tetragonal CsLiCu2I6 (I-4m2, no. 119), under 1.5 GPa pressure / LDA (remark: doubtful) / calculated bandgap energy: 0.0 eV
zinc-blende GaAs (F-43m), -2% biaxial strain in the (001) plane / PBE / ρ_calc: 5.124 g/cc / mean nearest-neighbor separation: 2.479 Å / shortest As–X distance (X in the first shell): 2.479 Å / largest As–ligand distance in the first coordination shell: 2.479 Å / ε⊥ (normal to the (001) plane): 1.734 % [measured: unstrained GaAs (F-43m): density 5.3 g/cm³ (298 K)]